titanium tungsten niobium carbide (TiW₂NbC₄) (Pmm2, No. 25) by DFT-HSE06 -> heat of formation -0.36 eV atom⁻¹
BaSrMnTeO6 (F-43m) by DFT-PBEsol (remark: not the ground state) -> arithmetic mean of the Voigt and Reuss shear moduli 46.39 GPa, Young's modulus E in the Hill approximation 124.4 GPa, highest spin moment of any atom 4.049 μ_B, Poisson's ratio (Voigt–Reuss–Hill average) 0.341, polycrystalline longitudinal elastic wave velocity v_l 5.513 km/s, polycrystalline shear wave velocity 2.709 km/s
Sc2TaPt3 (Immm) by DFT-PBEsol -> density of states N(E) averaged over approximately E_F ± 0.2 eV 0.534 states/eV per atom, arithmetic mean of the Voigt and Reuss shear moduli 54.34 GPa, Young's modulus E in the Hill approximation 147.2 GPa, Poisson's ratio (Voigt–Reuss–Hill average) 0.355, polycrystalline longitudinal elastic wave velocity v_l 4.265 km/s, polycrystalline shear wave velocity 2.024 km/s
K₂CaIBr₃ (Cm, No. 8), +2% uniaxial strain along [010] by DFT-r2SCAN -> lattice constant a 13.71 Å, lattice parameter b 4.433 Å, unit cell dimension c 9.318 Å, ρ 3.246 g/cm³, average nearest-neighbor distance 3.060 Å, shortest I–X distance (X in the first shell) 3.106 Å